According to DFT (PBEsol), a neutral Ge-site vacancy (site 1 of 2) in PbGe₃O₈ [Immm, orthorhombic] (24-atom supercell, elemental reference states) has a formation energy of 11.0 eV.
At the HSE06@PBE level, Mg4TeS3 [Pm-3m] shows a calculated band gap of 2.7 eV.